Simulation summary

Within r²SCAN, CaNiPt₄ [Cmmm, No. 65] is found to have a theoretical density of 14.18 g/cm^3, a cohesion energy of 5.45 eV per atom and a DOS(EF) of 0.68 per eV per atom.
Within r²SCAN, W₂MoSn [P4/nmm, No. 129] is found to have a theoretical density of 13.91 g/cm^3, a decomposition energy (negative if stable) of 163 meV per atom, a cohesion energy of 6.05 eV per atom and a DOS(EF) of 0.37 per eV per atom.
Within r²SCAN, Ca₂PbZrO₆ [R3, No. 146] is found to have a theoretical density of 5.60 g/cm^3, a decomposition energy (negative if stable) of 34 meV per atom and a cohesion energy of 5.72 eV per atom.
Within r2SCAN+rVV10, CsScO(CN₂) [P4/nmm, No. 129] is found to have a theoretical density of 3.31 g/cm^3 and a cohesion energy of 5.69 eV per atom.
InAs3O9 [Cc] was studied in r²SCAN, where its theoretical density equals 4.20 g/cm^3, its decomposition energy (negative if stable) equals 22 meV per atom and its cohesion energy equals 4.18 eV per atom.
Within r2SCAN+rVV10, Mg₄MnO₅ [I4/m, No. 87] is found to have a theoretical density of 4.05 g/cm^3, a decomposition energy (negative if stable) of 20 meV per atom and a cohesion energy of 5.29 eV per atom.
Ti₃NbN₅ [Cmcm, No. 63] was studied in r²SCAN, where its theoretical density equals 5.41 g/cm^3, its cohesion energy equals 6.50 eV per atom and its DOS(EF) equals 0.238 per eV per atom.
ordered SrTe₀.₅Se₀.₅ [R3̄m, No. 166] was studied in r²SCAN, where its theoretical density equals 4.64 g/cm^3, its decomposition energy (negative if stable) equals 17 meV per atom and its cohesion energy equals 4.29 eV per atom.